Q: What does rev-vdW-DF2 give for Mo4SOSe3Te3 in Pm?
A: The ΔEf is -0.57 eV per atom.

Q: What does DFT-PBEsol give for the point defect Pb_{Sn} in Hf2CSn MAX phase (doped with 25% lead)?
A: The density of states within about 0.4 eV of the Fermi energy is 0.361 states/eV per atom.

Task: estimate the DFT (LDA) result for the (110) surface of rock-salt SrO in Fm-3m (5.4 Å film) (remark: doubtful: it includes the strain energy of another functional's geometry).
Answer: surface energy 1.55 J m⁻²

Q: What does DFT-PBE give for the (11-20) surface of FeTaN2 in P-6m2 (8.8 Å film)?
A: The surface energy is 1.40 J m⁻².